First-principles data

We ran PET-OMAD, anharmonic (SCPH), static frequency at 300 K, on a structure that the potential relaxed and DFT didn't on Mg11Cd4SnTe16 [I-42m] (temperature: 300) and found that its static frequency of the lowest optical mode at Γ at 300 K by SCPH in a learned potential is 27 cm⁻¹.

When rhombohedral CsZr2Sb3O12 [R-3c] (temperature: 300) is calculated with PET-OMAD, anharmonic (SCPH), static frequency at 300 K, on a structure that the potential relaxed and DFT didn't, the static frequency of the lowest optical mode at Γ at 300 K by SCPH in a learned potential is -26 cm⁻¹.